Computed values

At the GGA-PBE level, a neutral In vacancy in zinc-blende indium arsenide (simulation box of 32 atoms) (remark: doubtful: the moment doesn't fit the electron count, so bands are partly filled on this k-mesh) shows a total spin magnetic moment of the cell of 1.69 Bohr magnetons and a maximum atom-resolved spin moment of 0.117 Bohr magnetons.
According to PBEsol+D3, alpha-Sn (Fd-3m) (remark: doubtful) has an average DOS within approximately ±0.2 eV of the Fermi level of 0.067 states/eV per atom.